Computed values

r2SCAN ΔSCF on r2SCAN+rVV10 geometries predicts that a Cl atom (bonded to Hf of the surface; accepting an H bond from N, accepting an H bond from O) of reacted HCl (split into Cl (on Hf) and H (on O)) on aminated (001)-oriented monoclinic HfO2 with surface densities of 3.8 nm⁻² for bridging NH2 and 3.8 nm⁻² for bridging OH (coverage = 0.95/nm2) (remark: not checked against measurements; the surface is metastable, as it has a lower form; other products may be lower) has a Cl 2p3/2 binding energy minus that of Cl bonded to H in gaseous HCl of -5.13 eV, a Cl 2p3/2 CLS in the initial-state approximation, relative to Cl bonded to H in isolated HCl molecules of -2.55 eV and a final-state contribution to the Cl 2p3/2 core-level shift relative to Cl bonded to H in gas-phase HCl of -2.58 eV.
DFT (r2SCAN) predicts that a defect pair of a C self-interstitial and a C self-interstitial in diamond (carbon) (charge -1, C1 symmetry, local vibrational mode: the highest of 9 found about its light atoms, mainly a stretch of C-C) has a squared amplitude of the mode's normalized mass-weighted eigenvector on one C atom 1.28 Å from the defect's C of 0.45, a squared mass-weighted eigenvector weight on the defect's C having the shorter C-C nearest-neighbor distance of 0.42, a squared amplitude of the mode's normalized mass-weighted eigenvector on one C atom 1.43 Å from the defect's C of 0.07, a squared amplitude of the mode's normalized mass-weighted eigenvector on one C atom 1.36 Å from the defect's C of 0.04 and a deviation of the local-mode displacement from a ⟨110⟩ direction for the defect C atom having the shorter C–C nearest-neighbour distance of 15 degrees.